When gaseous GeMe3(SiCl3) (name: trimethyl(trichlorosilyl)germane) is calculated with G0W0@ωB97X-D3(BJ)//ωB97X-D3(BJ), the electron binding energy of occupied level 7, numbered downward from the highest with degenerate levels taken together is 14.1 eV, the electron binding energy of occupied level 8, numbered downward from the highest with degenerate levels taken together is 14.5 eV, the electron binding energy of occupied level 9, numbered downward from the highest with degenerate levels taken together is 14.6 eV, the electron binding energy of occupied level 10, numbered downward from the highest with degenerate levels taken together is 14.9 eV, the electron binding energy of occupied level 11, numbered downward from the highest with degenerate levels taken together is 16.2 eV and the electron binding energy of occupied level 12, numbered downward from the highest with degenerate levels taken together is 17.8 eV.
We ran G0W0@ωB97X-D3(BJ)//ωB97X-D3(BJ) on gaseous SiH(OH)2 (name: hydridodihydroxosilicon) (remark: not checked against measurements) and found that its electron binding energy of occupied level 7, numbered downward from the highest with degenerate levels taken together is 14.1 eV, its electron binding energy of occupied level 8, numbered downward from the highest with degenerate levels taken together is 14.4 eV, its electron binding energy of occupied level 9, numbered downward from the highest with degenerate levels taken together is 14.8 eV, its electron binding energy of occupied level 10, numbered downward from the highest with degenerate levels taken together is 15.3 eV, its electron binding energy of occupied level 11, numbered downward from the highest with degenerate levels taken together is 18.0 eV and its electron binding energy of occupied level 12, numbered downward from the highest with degenerate levels taken together is 19.5 eV.
When gaseous InH2(NH3) (name: amminedihydridoindium) is calculated with G0W0@ωB97X-D3(BJ)//ωB97X-D3(BJ) (remark: not checked against measurements), the electron binding energy of occupied level 7, numbered downward from the highest with degenerate levels taken together is 14.4 eV, the electron binding energy of occupied level 8, numbered downward from the highest with degenerate levels taken together is 18.2 eV, the electron binding energy of occupied level 9, numbered downward from the highest with degenerate levels taken together is 23.4 eV and the electron binding energy of occupied level 10, numbered downward from the highest with degenerate levels taken together is 29.2 eV.
We ran G0W0@ωB97X-D3(BJ)//ωB97X-D3(BJ) on gaseous InMe(NiPr2) (name: (diisopropylamido)(methyl)indium) (remark: not checked against measurements) and found that its electron binding energy of occupied level 7, numbered downward from the highest with degenerate levels taken together is 11.9 eV, its electron binding energy of occupied level 8, numbered downward from the highest with degenerate levels taken together is 12.3 eV, its electron binding energy of occupied level 9, numbered downward from the highest with degenerate levels taken together is 12.5 eV, its electron binding energy of occupied level 10, numbered downward from the highest with degenerate levels taken together is 13.0 eV, its electron binding energy of occupied level 11, numbered downward from the highest with degenerate levels taken together is 13.5 eV and its electron binding energy of occupied level 12, numbered downward from the highest with degenerate levels taken together is 13.8 eV.
We ran G0W0@ωB97X-D3(BJ)//ωB97X-D3(BJ) on gaseous PCl5 (name: phosphorus pentachloride) and found that its electron binding energy of occupied level 7, numbered downward from the highest with degenerate levels taken together is 14.2 eV, its electron binding energy of occupied level 8, numbered downward from the highest with degenerate levels taken together is 16.2 eV and its electron binding energy of occupied level 9, numbered downward from the highest with degenerate levels taken together is 16.6 eV.
We ran G0W0@ωB97X-D3(BJ)//ωB97X-D3(BJ) on gaseous Cu(MeCp)2 (name: bis(methylcyclopentadienyl)copper) (remark: not checked against measurements) and found that its electron binding energy of occupied level 7, numbered downward from the highest with degenerate levels taken together is 9.4 eV, its electron binding energy of occupied level 8, numbered downward from the highest with degenerate levels taken together is 10.0 eV, its electron binding energy of occupied level 9, numbered downward from the highest with degenerate levels taken together is 10.0 eV, its electron binding energy of occupied level 10, numbered downward from the highest with degenerate levels taken together is 10.3 eV, its electron binding energy of occupied level 11, numbered downward from the highest with degenerate levels taken together is 10.3 eV and its electron binding energy of occupied level 12, numbered downward from the highest with degenerate levels taken together is 10.5 eV.
We ran G0W0@ωB97X-D3(BJ)//ωB97X-D3(BJ) on gaseous Ti(OtBu)3 (name: tris(tert-butoxo)titanium) (remark: not checked against measurements) and found that its electron binding energy of occupied level 7, numbered downward from the highest with degenerate levels taken together is 13.0 eV, its electron binding energy of occupied level 8, numbered downward from the highest with degenerate levels taken together is 13.1 eV, its electron binding energy of occupied level 9, numbered downward from the highest with degenerate levels taken together is 13.3 eV, its electron binding energy of occupied level 10, numbered downward from the highest with degenerate levels taken together is 13.9 eV, its electron binding energy of occupied level 11, numbered downward from the highest with degenerate levels taken together is 15.3 eV and its electron binding energy of occupied level 12, numbered downward from the highest with degenerate levels taken together is 15.7 eV.
We ran G0W0@ωB97X-D3(BJ)//ωB97X-D3(BJ) on gaseous C2F5Br (name: bromopentafluoroethane) and found that its electron binding energy of occupied level 7, numbered downward from the highest with degenerate levels taken together is 17.7 eV and its electron binding energy of occupied level 8, numbered downward from the highest with degenerate levels taken together is 19.2 eV.
When gaseous P(tBu)Cl2 (name: (tert-butyl)dichlorophosphine) is calculated with G0W0@ωB97X-D3(BJ)//ωB97X-D3(BJ), the electron binding energy of occupied level 7, numbered downward from the highest with degenerate levels taken together is 13.6 eV, the electron binding energy of occupied level 8, numbered downward from the highest with degenerate levels taken together is 13.9 eV, the electron binding energy of occupied level 9, numbered downward from the highest with degenerate levels taken together is 14.4 eV, the electron binding energy of occupied level 10, numbered downward from the highest with degenerate levels taken together is 14.7 eV, the electron binding energy of occupied level 11, numbered downward from the highest with degenerate levels taken together is 15.6 eV and the electron binding energy of occupied level 12, numbered downward from the highest with degenerate levels taken together is 16.1 eV.
We ran G0W0@ωB97X-D3(BJ)//ωB97X-D3(BJ) on gaseous Rh(MeCp) (name: (methylcyclopentadienyl)rhodium) (remark: not checked against measurements) and found that its electron binding energy of occupied level 7, numbered downward from the highest with degenerate levels taken together is 9.0 eV, its electron binding energy of occupied level 8, numbered downward from the highest with degenerate levels taken together is 10.1 eV, its electron binding energy of occupied level 9, numbered downward from the highest with degenerate levels taken together is 12.2 eV, its electron binding energy of occupied level 10, numbered downward from the highest with degenerate levels taken together is 12.4 eV, its electron binding energy of occupied level 11, numbered downward from the highest with degenerate levels taken together is 12.6 eV and its electron binding energy of occupied level 12, numbered downward from the highest with degenerate levels taken together is 12.8 eV.
We ran G0W0@ωB97X-D3(BJ)//ωB97X-D3(BJ) on gaseous GeBr3 (name: tribromogermyl radical) (remark: not checked against measurements) and found that its electron binding energy of occupied level 7, numbered downward from the highest with degenerate levels taken together is 12.5 eV, its electron binding energy of occupied level 8, numbered downward from the highest with degenerate levels taken together is 13.0 eV, its electron binding energy of occupied level 9, numbered downward from the highest with degenerate levels taken together is 13.4 eV, its electron binding energy of occupied level 10, numbered downward from the highest with degenerate levels taken together is 17.1 eV, its electron binding energy of occupied level 11, numbered downward from the highest with degenerate levels taken together is 17.6 eV and its electron binding energy of occupied level 12, numbered downward from the highest with degenerate levels taken together is 24.3 eV.
When gaseous SnH2(iPr) (name: dihydrido(isopropyl)tin) is calculated with G0W0@ωB97X-D3(BJ)//ωB97X-D3(BJ) (remark: not checked against measurements), the electron binding energy of occupied level 7, numbered downward from the highest with degenerate levels taken together is 12.4 eV, the electron binding energy of occupied level 8, numbered downward from the highest with degenerate levels taken together is 13.8 eV, the electron binding energy of occupied level 9, numbered downward from the highest with degenerate levels taken together is 14.2 eV, the electron binding energy of occupied level 10, numbered downward from the highest with degenerate levels taken together is 14.6 eV, the electron binding energy of occupied level 11, numbered downward from the highest with degenerate levels taken together is 15.5 eV and the electron binding energy of occupied level 12, numbered downward from the highest with degenerate levels taken together is 16.1 eV.
We ran G0W0@ωB97X-D3(BJ)//ωB97X-D3(BJ) on gaseous WF2Cl2 (name: dichlorodifluorotungsten) (remark: not checked against measurements) and found that its electron binding energy of occupied level 7, numbered downward from the highest with degenerate levels taken together is 13.8 eV, its electron binding energy of occupied level 8, numbered downward from the highest with degenerate levels taken together is 14.1 eV, its electron binding energy of occupied level 9, numbered downward from the highest with degenerate levels taken together is 14.3 eV, its electron binding energy of occupied level 10, numbered downward from the highest with degenerate levels taken together is 15.6 eV, its electron binding energy of occupied level 11, numbered downward from the highest with degenerate levels taken together is 16.1 eV and its electron binding energy of occupied level 12, numbered downward from the highest with degenerate levels taken together is 16.5 eV.
We ran G0W0@ωB97X-D3(BJ)//ωB97X-D3(BJ) on gaseous SiH2Cl (name: chlorosilyl radical) (remark: not checked against measurements) and found that its electron binding energy of occupied level 7, numbered downward from the highest with degenerate levels taken together is 17.6 eV, its electron binding energy of occupied level 8, numbered downward from the highest with degenerate levels taken together is 18.2 eV and its electron binding energy of occupied level 9, numbered downward from the highest with degenerate levels taken together is 25.6 eV.
We ran G0W0@ωB97X-D3(BJ)//ωB97X-D3(BJ) on gaseous P(vinyl) (name: vinylphosphorus) and found that its electron binding energy of occupied level 7, numbered downward from the highest with degenerate levels taken together is 19.7 eV.
We ran G0W0@ωB97X-D3(BJ)//ωB97X-D3(BJ) on gaseous Ru(Me-amd)(CO) (name: carbonyl(N,N'-dimethylacetamidinato)ruthenium) (remark: not checked against measurements) and found that its electron binding energy of occupied level 7, numbered downward from the highest with degenerate levels taken together is 8.6 eV, its electron binding energy of occupied level 8, numbered downward from the highest with degenerate levels taken together is 8.9 eV, its electron binding energy of occupied level 9, numbered downward from the highest with degenerate levels taken together is 10.2 eV, its electron binding energy of occupied level 10, numbered downward from the highest with degenerate levels taken together is 11.2 eV, its electron binding energy of occupied level 11, numbered downward from the highest with degenerate levels taken together is 11.8 eV and its electron binding energy of occupied level 12, numbered downward from the highest with degenerate levels taken together is 13.6 eV.
We ran G0W0@ωB97X-D3(BJ)//ωB97X-D3(BJ) on gaseous As(OMe)2 (name: dimethoxoarsenic) (remark: not checked against measurements) and found that its electron binding energy of occupied level 7, numbered downward from the highest with degenerate levels taken together is 12.2 eV, its electron binding energy of occupied level 8, numbered downward from the highest with degenerate levels taken together is 13.3 eV, its electron binding energy of occupied level 9, numbered downward from the highest with degenerate levels taken together is 13.7 eV, its electron binding energy of occupied level 10, numbered downward from the highest with degenerate levels taken together is 15.3 eV, its electron binding energy of occupied level 11, numbered downward from the highest with degenerate levels taken together is 15.6 eV and its electron binding energy of occupied level 12, numbered downward from the highest with degenerate levels taken together is 16.2 eV.
When gaseous NF2 (name: nitrogen difluoride) is calculated with G0W0@ωB97X-D3(BJ)//ωB97X-D3(BJ) (remark: not checked against measurements), the electron binding energy of occupied level 7, numbered downward from the highest with degenerate levels taken together is 19.4 eV, the electron binding energy of occupied level 8, numbered downward from the highest with degenerate levels taken together is 19.9 eV, the electron binding energy of occupied level 9, numbered downward from the highest with degenerate levels taken together is 20.9 eV, the electron binding energy of occupied level 10, numbered downward from the highest with degenerate levels taken together is 25.7 eV, the electron binding energy of occupied level 11, numbered downward from the highest with degenerate levels taken together is 27.0 eV and the electron binding energy of occupied level 12, numbered downward from the highest with degenerate levels taken together is 39.4 eV.
We ran G0W0@ωB97X-D3(BJ)//ωB97X-D3(BJ) on gaseous SiH3(nPr) (name: propylsilane) and found that its electron binding energy of occupied level 7, numbered downward from the highest with degenerate levels taken together is 14.8 eV, its electron binding energy of occupied level 8, numbered downward from the highest with degenerate levels taken together is 16.1 eV, its electron binding energy of occupied level 9, numbered downward from the highest with degenerate levels taken together is 17.6 eV and its electron binding energy of occupied level 10, numbered downward from the highest with degenerate levels taken together is 19.8 eV.
We ran G0W0@ωB97X-D3(BJ)//ωB97X-D3(BJ) on gaseous TiCl2Br (name: bromodichlorotitanium) (remark: not checked against measurements) and found that its electron binding energy of occupied level 7, numbered downward from the highest with degenerate levels taken together is 12.8 eV, its electron binding energy of occupied level 8, numbered downward from the highest with degenerate levels taken together is 12.9 eV, its electron binding energy of occupied level 9, numbered downward from the highest with degenerate levels taken together is 13.3 eV, its electron binding energy of occupied level 10, numbered downward from the highest with degenerate levels taken together is 13.7 eV, its electron binding energy of occupied level 11, numbered downward from the highest with degenerate levels taken together is 13.8 eV and its electron binding energy of occupied level 12, numbered downward from the highest with degenerate levels taken together is 24.1 eV.
We ran G0W0@ωB97X-D3(BJ)//ωB97X-D3(BJ) on gaseous MoF5(NHMe) (name: pentafluoro(methylamido)molybdenum) (remark: not checked against measurements) and found that its electron binding energy of occupied level 7, numbered downward from the highest with degenerate levels taken together is 15.6 eV, its electron binding energy of occupied level 8, numbered downward from the highest with degenerate levels taken together is 15.7 eV, its electron binding energy of occupied level 9, numbered downward from the highest with degenerate levels taken together is 16.1 eV, its electron binding energy of occupied level 10, numbered downward from the highest with degenerate levels taken together is 16.1 eV, its electron binding energy of occupied level 11, numbered downward from the highest with degenerate levels taken together is 16.2 eV and its electron binding energy of occupied level 12, numbered downward from the highest with degenerate levels taken together is 16.8 eV.
We ran G0W0@ωB97X-D3(BJ)//ωB97X-D3(BJ) on gaseous RuClBr2 (name: dibromochlororuthenium) (remark: not checked against measurements) and found that its electron binding energy of occupied level 7, numbered downward from the highest with degenerate levels taken together is 11.1 eV, its electron binding energy of occupied level 8, numbered downward from the highest with degenerate levels taken together is 11.6 eV, its electron binding energy of occupied level 9, numbered downward from the highest with degenerate levels taken together is 12.0 eV, its electron binding energy of occupied level 10, numbered downward from the highest with degenerate levels taken together is 12.1 eV, its electron binding energy of occupied level 11, numbered downward from the highest with degenerate levels taken together is 12.2 eV and its electron binding energy of occupied level 12, numbered downward from the highest with degenerate levels taken together is 12.3 eV.
We ran G0W0@ωB97X-D3(BJ)//ωB97X-D3(BJ) on gaseous SiHFBr2 (name: dibromofluorosilane) and found that its electron binding energy of occupied level 7, numbered downward from the highest with degenerate levels taken together is 16.7 eV, its electron binding energy of occupied level 8, numbered downward from the highest with degenerate levels taken together is 16.8 eV and its electron binding energy of occupied level 9, numbered downward from the highest with degenerate levels taken together is 19.3 eV.